Simulation summary

According to PET-OMAD-S (machine-learned potential), LiZnP (lithium zinc phosphide) (space group F-43m, no. 216) (uniaxial strain ε = -2.25% along [111]) has a lattice thermal conductivity at 300 K, averaged over x, y and z of 9.454 W/m-K, a phonon thermal conductivity perpendicular to the c-axis at 300 K of 9.285 W/m-K, a κ_ph ∥ c at 300 K of 9.793 W/m-K and a directionally averaged lattice thermal conductivity at 300 K without isotope scattering of 9.658 W/m-K.